Computed values

LaLuO3 (P3m1), +2.4% biaxial strain in the (0001) plane
functional: PBE+D3(BJ)
strain energy: 12.71 meV/atom
average of the two in-plane principal stresses (tension taken as positive): 5.799 GPa

WC (P63mc), +3.6% biaxial strain in the (0001) plane
functional: DFT-LDA
electronic DOS in a window of about ±0.2 eV centered on the Fermi energy: 0.433 states/eV per atom
strain energy: 55.11 meV/atom
average of the two in-plane principal stresses (tension taken as positive): 20.57 GPa

ferroelectric NaNO2
functional: CHGNet 0.3.0 (machine-learned potential)
remark: doubtful: it relaxed to a cell whose proportions differ from the given one's by over 8%
lowest ω_opt(Γ) (< 0 if imaginary): 49.20 cm^-1

Heusler AlTaRu2 (Fm-3m, No. 225)
functional: PET-OMAD-S (machine-learned potential)
volume: 14.3 Å3/atom